Computed values

isolated system of one neutral rhenium atom and one neutral thallium atom, lowest electronic state found, relative to the separate atoms
functional: scalar-relativistic Hartree-Fock
remark: not checked against measurements; lacks spin-orbit coupling, which matters here
E$_{int}$ at R = 1.2 Å: 148.2 eV
E$_{int}$ at R = 1.3 Å: 100.1 eV
E$_{int}$ at R = 1.4 Å: 68.72 eV
E$_{int}$ at R = 1.5 Å: 47.35 eV
E$_{int}$ at R = 1.6 Å: 32.60 eV
E$_{int}$ at R = 1.8 Å: 15.04 eV

an isolated pair of neutral Ta and Hg atoms, lowest electronic state found, relative to the separate atoms
functional: scalar-relativistic MP2
remark: not checked against measurements
E$_{int}$ at R = 0.9 Å: 520.7 eV
E$_{int}$ at R = 1 Å: 319.3 eV
E$_{int}$ at R = 1.1 Å: 200.5 eV

isolated system of one neutral osmium atom and one neutral iridium atom, lowest electronic state found, relative to the separate atoms
functional: scalar-relativistic LDA
remark: not checked against measurements; lacks spin-orbit coupling, which matters here
E$_{int}$ at R = 1.8 Å: -3.201 eV
E$_{int}$ at R = 2 Å: -5.916 eV